Simulation summary

interstitial H near the monoclinic HfO2(001)/amorphous SiO2 interface, 3.4 Å deep in the amorphous SiO2 measured from interface #2, number of bonds: 1 to O for charge +1 e, 1 to Si for charge -1 e / r2SCAN (remark: one site in one model; shallow levels aren't counted; its depth differs with its charge) / lowest-formation-energy charge state at the VBM of monoclinic HfO2 1 e / charge state of lowest formation energy, Fermi level at the CBM of monoclinic HfO2 -1 e